First-principles data

Within RPBE at r²SCAN's lattice, interstitial O adjacent to Si-site Ge in α-quartz silica in P3_221 (charge -1, C1 symmetry) is found to have a bond length O-Si (at the defect) of 1.812 Å.